DFT results

With scalar-relativistic r²SCAN, we obtain for a free pair of neutral vanadium and barium atoms (lowest-energy electronic state found) an energy gap between the two lowest electronic configurations found at 1 Å of 0.38 eV, an energy gap between the two lowest electronic configurations found at 1.1 Å of 0.36 eV, an energy gap between the two lowest electronic configurations found at 1.3 Å of 0.03 eV, an energy gap between the two lowest electronic configurations found at 1.4 Å of 0.24 eV, an energy gap between the two lowest electronic configurations found at 1.5 Å of 0.53 eV and an energy gap between the two lowest electronic configurations found at 1.6 Å of 0.32 eV.

Calculations on a free pair of neutral barium and thallium atoms (lowest-energy electronic state found) with scalar-relativistic r²SCAN yield an energy gap between the two lowest electronic configurations found at 1.4 Å of 0.88 eV, an energy gap between the two lowest electronic configurations found at 1.5 Å of 0.77 eV, an energy gap between the two lowest electronic configurations found at 1.6 Å of 0.66 eV, an energy gap between the two lowest electronic configurations found at 1.8 Å of 0.44 eV, an energy gap between the two lowest electronic configurations found at 2 Å of 0.22 eV and an energy gap between the two lowest electronic configurations found at 2.2 Å of 0.02 eV.

With scalar-relativistic r²SCAN, we obtain for an isolated pair of neutral P and K atoms (lowest electronic state found) an energy gap between the two lowest electronic configurations found at 0.15 Å of 0.35 eV, an energy gap between the two lowest electronic configurations found at 0.2 Å of 0.38 eV, an energy gap between the two lowest electronic configurations found at 0.25 Å of 0.62 eV, an energy gap between the two lowest electronic configurations found at 0.3 Å of 0.30 eV, an energy gap between the two lowest electronic configurations found at 0.7 Å of 0.02 eV and an energy gap between the two lowest electronic configurations found at 0.9 Å of 0.41 eV.

Calculations on a free pair of neutral indium and antimony atoms (lowest-energy electronic state found) with scalar-relativistic r²SCAN yield an energy gap between the two lowest electronic configurations found at 0.35 Å of 0.25 eV, an energy gap between the two lowest electronic configurations found at 0.4 Å of 0.16 eV, an energy gap between the two lowest electronic configurations found at 0.45 Å of 0.56 eV, an energy gap between the two lowest electronic configurations found at 0.7 Å of 0.01 eV, an energy gap between the two lowest electronic configurations found at 0.8 Å of 0.27 eV and an energy gap between the two lowest electronic configurations found at 0.9 Å of 0.32 eV.

With scalar-relativistic r²SCAN, we obtain for an isolated pair of neutral Be and Sn atoms (lowest electronic state found) an energy gap between the two lowest electronic configurations found at 0.8 Å of 0.26 eV, an energy gap between the two lowest electronic configurations found at 0.9 Å of 0.58 eV, an energy gap between the two lowest electronic configurations found at 1 Å of 0.72 eV, an energy gap between the two lowest electronic configurations found at 1.1 Å of 0.69 eV, an energy gap between the two lowest electronic configurations found at 1.2 Å of 0.70 eV and an energy gap between the two lowest electronic configurations found at 1.3 Å of 0.47 eV.

Calculations on a homonuclear pair of neutral potassium atoms in isolation (lowest-energy electronic state found) with scalar-relativistic r²SCAN yield an energy gap between the two lowest electronic configurations found at 0.7 Å of 0.31 eV, an energy gap between the two lowest electronic configurations found at 0.8 Å of 0.78 eV, an energy gap between the two lowest electronic configurations found at 0.9 Å of 0.35 eV, an energy gap between the two lowest electronic configurations found at 1 Å of 0.10 eV, an energy gap between the two lowest electronic configurations found at 1.1 Å of 0.13 eV and an energy gap between the two lowest electronic configurations found at 2.2 Å of 0.90 eV.

With scalar-relativistic r²SCAN, we obtain for a free pair of neutral chlorine and palladium atoms (lowest-energy electronic state found) an energy gap between the two lowest electronic configurations found at 1.4 Å of 0.51 eV, an energy gap between the two lowest electronic configurations found at 1.5 Å of 0.42 eV, an energy gap between the two lowest electronic configurations found at 1.6 Å of 0.27 eV, an energy gap between the two lowest electronic configurations found at 1.8 Å of 0.01 eV and an energy gap between the two lowest electronic configurations found at 2 Å of 0.17 eV.

With scalar-relativistic r²SCAN, we obtain for a free pair of neutral phosphorus and rhodium atoms (lowest-energy electronic state found) an energy gap between the two lowest electronic configurations found at 0.6 Å of 0.69 eV, an energy gap between the two lowest electronic configurations found at 0.7 Å of 0.02 eV, an energy gap between the two lowest electronic configurations found at 0.8 Å of 0.26 eV, an energy gap between the two lowest electronic configurations found at 1 Å of 0.60 eV, an energy gap between the two lowest electronic configurations found at 1.1 Å of 0.06 eV and an energy gap between the two lowest electronic configurations found at 1.2 Å of 0.44 eV.

Calculations on a free pair of neutral sulfur and chromium atoms (lowest-energy electronic state found) with scalar-relativistic r²SCAN yield an energy gap between the two lowest electronic configurations found at 0.4 Å of 0.38 eV, an energy gap between the two lowest electronic configurations found at 0.45 Å of 0.73 eV, an energy gap between the two lowest electronic configurations found at 0.8 Å of 0.11 eV, an energy gap between the two lowest electronic configurations found at 0.9 Å of 0.03 eV, an energy gap between the two lowest electronic configurations found at 1 Å of 0.01 eV and an energy gap between the two lowest electronic configurations found at 1.1 Å of 0.04 eV.

Calculations on a free pair of neutral silver and antimony atoms (lowest-energy electronic state found) with scalar-relativistic r²SCAN yield an energy gap between the two lowest electronic configurations found at 0.5 Å of 0.81 eV, an energy gap between the two lowest electronic configurations found at 0.6 Å of 0.99 eV, an energy gap between the two lowest electronic configurations found at 1.1 Å of 0.75 eV, an energy gap between the two lowest electronic configurations found at 1.2 Å of 0.47 eV, an energy gap between the two lowest electronic configurations found at 1.3 Å of 0.05 eV and an energy gap between the two lowest electronic configurations found at 1.4 Å of 0.50 eV.

Calculations on a free pair of neutral chromium and gallium atoms (lowest-energy electronic state found) with scalar-relativistic r²SCAN yield an energy gap between the two lowest electronic configurations found at 1.8 Å of 0.64 eV, an energy gap between the two lowest electronic configurations found at 2 Å of 0.31 eV, an energy gap between the two lowest electronic configurations found at 2.2 Å of 0.09 eV and an energy gap between the two lowest electronic configurations found at 2.4 Å of 0.14 eV.

With scalar-relativistic r²SCAN, we obtain for an isolated pair of neutral As and Lu atoms (lowest electronic state found) an energy gap between the two lowest electronic configurations found at 1.8 Å of 0.49 eV, an energy gap between the two lowest electronic configurations found at 2 Å of 0.75 eV and an energy gap between the two lowest electronic configurations found at 2.2 Å of 0.68 eV.

With scalar-relativistic r²SCAN, we obtain for a free pair of neutral technetium and thallium atoms (lowest-energy electronic state found) an energy gap between the two lowest electronic configurations found at 1.6 Å of 0.86 eV, an energy gap between the two lowest electronic configurations found at 1.8 Å of 0.50 eV, an energy gap between the two lowest electronic configurations found at 2.2 Å of 0.73 eV and an energy gap between the two lowest electronic configurations found at 2.4 Å of 0.28 eV.

With scalar-relativistic r²SCAN, we obtain for a free pair of neutral fluorine and niobium atoms (lowest-energy electronic state found) an energy gap between the two lowest electronic configurations found at 1.3 Å of 0.53 eV, an energy gap between the two lowest electronic configurations found at 1.4 Å of 0.21 eV, an energy gap between the two lowest electronic configurations found at 1.5 Å of 0.14 eV and an energy gap between the two lowest electronic configurations found at 1.6 Å of 0.45 eV.

Calculations on a free pair of neutral hydrogen and rhodium atoms (lowest-energy electronic state found) with scalar-relativistic r²SCAN yield an energy gap between the two lowest electronic configurations found at 0.6 Å of 0.92 eV, an energy gap between the two lowest electronic configurations found at 0.8 Å of 0.33 eV, an energy gap between the two lowest electronic configurations found at 0.9 Å of 0.89 eV, an energy gap between the two lowest electronic configurations found at 1 Å of 0.85 eV, an energy gap between the two lowest electronic configurations found at 1.1 Å of 0.83 eV and an energy gap between the two lowest electronic configurations found at 1.2 Å of 0.83 eV.

With scalar-relativistic r²SCAN, we obtain for an isolated pair of neutral Li and Mo atoms (lowest electronic state found) an energy gap between the two lowest electronic configurations found at 1.1 Å of 0.02 eV, an energy gap between the two lowest electronic configurations found at 1.2 Å of 0.20 eV, an energy gap between the two lowest electronic configurations found at 1.3 Å of 0.33 eV, an energy gap between the two lowest electronic configurations found at 1.4 Å of 0.24 eV, an energy gap between the two lowest electronic configurations found at 1.5 Å of 0.21 eV and an energy gap between the two lowest electronic configurations found at 1.6 Å of 0.03 eV.